Simulation summary

r2SCAN, with a whole hole predicts that Sc₂SBr₂ [R3̄m, No. 166] has a cross-section σ at the first sulfur K-edge NEXAFS peak with a full 1s hole of 0.125 Mb, a position of the lowest-energy peak in the sulfur K-edge X-ray absorption spectrum calculated with a full 1s core hole of 2472.85 eV, a first inflection point of the S K-edge with a full core hole of 2472.2 eV and a position of the sulfur K-edge absorption maximum in the full core-hole (FCH) approximation of 2478.9 eV.

r2SCAN gives Mg3Ga3Al [Imm2] a shear modulus G of 13 GPa and a Young's modulus of elasticity of 35 GPa.

r2SCAN+rVV10 predicts that Sc₄C₃ [I4̄3d, No. 220] has a four-phonon contribution to the total scattering rate of heat-carrying phonons at 300 K (BTE, r2SCAN) of 10.8 %.

BSE on r2SCAN predicts that W₂Ta₂O₁₁ [R3̄m, No. 166] has an oxygen K-edge XANES linear dichroic signal of 0.56 Mb and a redshift of the first oxygen K-edge peak from the conduction band onset by the Bethe-Salpeter equation of 0.4 eV.

r2SCAN+rVV10 predicts that InNa₅S₄ [P2₁/m, No. 11] has a shear modulus G of 13 GPa and a Young's modulus of elasticity of 33 GPa.

r2SCAN predicts that FeRu8 [I4/mmm] has a largest local moment of 3.01 Bohr magnetons, a μ0M of 0.29 T, a modulus of the electron spin polarization P(EF) of 14 % and a lowest energy among non-FM spin configurations, referenced to FM of 19 meV per magnetic atom.

HSE06, on the structure from r2SCAN+U, of the electrons alone, at long wavelengths predicts that SrFeSbO5 [C2/c] has a birefringence of 0.107 and a refractive index of 1.924.

r2SCAN gives In₂Zn₃Te₆ [C2, No. 5] a volume of 32.3 A^3/atom.

r2SCAN+U predicts that Fe₈CoZn₃O₁₆ [P4̄m2, No. 115] has a volume of 10.8 A^3/atom.

r2SCAN with the gap of HSE06, with independent particles predicts that Sn₇Ti₃O₂₀ [Cmmm, No. 65] has a largest principal static electronic refractive index n(0) of 2.14 and a Wemple–DiDomenico oscillator energy of 8.5 eV.

r2SCAN predicts that Mo₂Y₂C₃ [C2/m, No. 12] has a density ρ of 6.49 g/cm³, an energy relative to competing phases of -58 meV atom⁻¹, a cohesive energy Ec of 6.50 eV per atom and a DOS(EF) of 0.22 per eV per atom.

r2SCAN gives AlFe₂Dy [P3̄m1, No. 164] (remark: 4f moments left out) a largest local moment of 2.68 Bohr magnetons, a μ0M of 0.75 T, a modulus of the electron spin polarization P(EF) of 19 % and a lowest energy among non-FM spin configurations, referenced to FM of 13 meV per magnetic atom.

Meep, on r2SCAN predicts that Sn₅Co₂La₄ [C2/m, No. 12] (gap: HSE06, wavelength: 365, period: 100, width: 30, height: 150) has an extinction ratio of the wire-grid polariser at a wavelength of 365 nm of 28.8 dB and a wire-grid transmission for the passed polarisation at 365 nm of 66 %.

r2SCAN gives cubic perovskite ZnRbF₃ (temperature: 300) a c-axis lattice thermal conductivity at 300 K from the Boltzmann transport equation with r2SCAN of 3.63 W/(m K).

r2SCAN gives PdHf₄C₃ [R3̄m, No. 166] a volume of 14.1 A^3/atom.

r2SCAN+rVV10 gives stannite-type ZnCu₂SiTe₄ a r2SCAN phonon thermal conductivity in the a direction at 300 K from Boltzmann transport theory of 10.02 W/(m K), a b-axis lattice thermal conductivity at 300 K from the Boltzmann transport equation with r2SCAN of 10.02 W/(m K), a c-axis lattice thermal conductivity at 300 K from the Boltzmann transport equation with r2SCAN of 8.03 W/(m K), a MFP below which phonons contribute 50% of κ_lat at 300 K (r²SCAN, BTE) of 154.6 nm, a κL (avg., isotopically pure, 300 K, r2SCAN-BTE) of 9.60 W/(m K) and a four-phonon contribution to the total scattering rate of heat-carrying phonons at 300 K (BTE, r2SCAN) of 17.0 %.

MPB, on r2SCAN with the gap of G0W0@r2SCAN predicts that Y3TaO7 [C2221] (gap: G0W0) has a shortest wavelength with anomalous dispersion in a waveguide of 543 nm.

r2SCAN predicts that Nb5GaC2 [Immm] has a density ρ of 7.99 g/cm³, an energy relative to competing phases of 203 meV atom⁻¹, a cohesive energy Ec of 6.66 eV per atom and a DOS(EF) of 0.34 per eV per atom.

the Boltzmann equation for a metal (on r2SCAN's electron-phonon coupling, with PBEsol's spin-orbit correction) predicts that PdHf₂ [I4/mmm, No. 139] has an electron mean free path λ at 300 K (r2SCAN, with any SOC correction) of 7.7 nm, a ρph(300 K) from r2SCAN with any SOC correction of 18.15 μΩ·cm, a 300 K resistivity of 8-nm-wide square nanowires from r2SCAN, corrected for spin-orbit interaction where applicable of 31.4 μΩ·cm, an electron Drude lifetime τD at T = 300 K from r2SCAN, with spin–orbit correction if any of 12.4 fs, an electrical resistivity anisotropy ratio (max/min) of 1.23 and a phonon contribution to the resistivity at T = 300 K along the best-conducting axis of 17.03 μΩ·cm.

r2SCAN predicts that Al₅Zn₅Sr₂ [Pmmm, No. 47] has a total magnetic moment per atom of 0.00 μ_B/atom.

r2SCAN predicts that Zn2MnTa2O8 [C2/c] has a largest local moment of 4.17 Bohr magnetons, a μ0M of 0.00 T and a lowest energy among non-FM spin configurations, referenced to FM of -9 meV per magnetic atom.

r2SCAN+rVV10 predicts that Cd₂Na₁₃ [P1̄, No. 2] has a shear modulus G of 4 GPa and a Young's modulus of elasticity of 9 GPa.

r2SCAN+rVV10 predicts that the (310) surface of La4ThSbTe4 [I4/m] has a surface energy σ of 0.63 J m⁻².

r2SCAN+rVV10 gives BaSe₂S [P4̄2₁m, No. 113] a K0 of 37 GPa.